Task: estimate the ωB97M-V//ωB97X-D3(BJ) result for the gas-phase reaction HfCpCl3 + SiH3OH → Hf(OSiH3)CpCl2 + HCl (second reactant: a molecular model of a lone silanol, in its smallest model; surface modeled: silica) (remark: not checked against measurements).
Answer: enthalpy of reaction at 298 K -2.5 kJ/mol, ΔG of reaction at 100 °C and 1 bar 5.8 kJ/mol, ΔG of reaction at 200 °C and 1 bar 8.9 kJ/mol, ΔG of reaction at 300 °C and 1 bar 11.9 kJ/mol and ΔG of reaction at 400 °C and 1 bar 15.1 kJ/mol